Formula & Space group & Functional & Bulk modulus B$_0$ [GPa] \\
\hline
AgVP$_2$O$_7$ & P2$_1$/c & r2SCAN+U & 95 \\
Pb2Cd3(SeO3)4I2 & P2/c & DFT-r2SCAN & 30 \\
Ba$_2$YCu$_2$CoO$_7$ & Pmmm & r2SCAN+U & 121 \\
Mo4Ni2C & Fd-3m & DFT-r2SCAN & 289 \\
Sr$_2$SnSbAs & P2$_1$/m & r2SCAN+rVV10 & 35 \\
Sm$_5$Ru$_2$ & C2/c & DFT-r2SCAN & 58 \\
CaIr$_2$Zn$_2$B & P4/mmm & DFT-r2SCAN & 143 \\
Hf$_4$ZnAlC$_2$ & P$\bar{6}$m2 & DFT-r2SCAN & 139 \\
ZnBeSe$_2$ & Pmn2$_1$ & DFT-r2SCAN & 71 \\
LaMg$_2$Al$_9$ & R$\bar{3}$m & DFT-r2SCAN & 72 \\
Hf$_3$CoN & Cmcm & DFT-r2SCAN & 180 \\
Na$_3$MgMn$_2$O$_6$ & P1 & r2SCAN+U & 119 \\
TiV$_2$Pd & Ama2 & DFT-r2SCAN & 147 \\
PtHg & P4/mmm & DFT-r2SCAN & 164 \\
ScZrSnC & P6$_3$mc & DFT-r2SCAN & 117 \\
Mg$_7$In$_5$ & C2/m & DFT-r2SCAN & 44 \\
Sc$_6$Ir$_5$Zn & Immm & DFT-r2SCAN & 160 \\
Sc2Sb & I4/mmm & DFT-r2SCAN & 72 \\
Ta$_5$Ga$_2$C$_3$ & R$\bar{3}$m & DFT-r2SCAN & 230 \\
ordered Mg$_2$Sn$_{0.5}$Ge$_{0.5}$ & P4/mmm & DFT-r2SCAN & 50 \\
Rh$_4$SiP & R$\bar{3}$m & DFT-r2SCAN & 235 \\
ScMgRhCu & F$\bar{4}$3m & DFT-r2SCAN & 110 \\
LaYPd$_5$Si$_2$ & P4/mmm & DFT-r2SCAN & 128 \\
yttrium nickel manganite & P2$_1$/c & r2SCAN+U & 194 \\
LaCu2Ga2 & I4/mmm & DFT-r2SCAN & 92 \\
YRh$_3$P & I4mm & DFT-r2SCAN & 181 \\
LaRhPdSnAs & P4/nmm & DFT-r2SCAN & 115 \\
SrHfAs2 & R-3m & DFT-r2SCAN & 74 \\
AlIrO$_4$ & I4$_1$md & DFT-r2SCAN & 251 \\
Nb$_5$Pd & Cmmm & DFT-r2SCAN & 185 \\
KLi$_6$IrO$_6$ & R$\bar{3}$m & DFT-r2SCAN & 101 \\
NiGeTaO$_6$ & P4$_2$nm & r2SCAN+U & 208 \\